Calculated properties

With PET-MAD-S 1.6 (machine-learned potential), we obtain for Ga2Al2SbAs3 [P3m1] (remark: doubtful: the cell and its end members may not have kept one structure) an energy of mixing from GaAlSb2 and GaAlAs2 in the P3m1 structure of 12.86 meV/atom.
Calculations on GaAlSbAs [P3m1] with DFT-r2SCAN (remark: doubtful: it includes the strain energy of another functional's geometry) yield an energy of mixing from GaAlSb2 and GaAlAs2 in the P3m1 structure of 19.24 meV/atom.
With DFT-PBE, we obtain for Ga2Al2Sb3As [P3m1] (remark: doubtful: it includes the strain energy of another functional's geometry) an energy of mixing from GaAlSb2 and GaAlAs2 in the P3m1 structure of 17.80 meV/atom.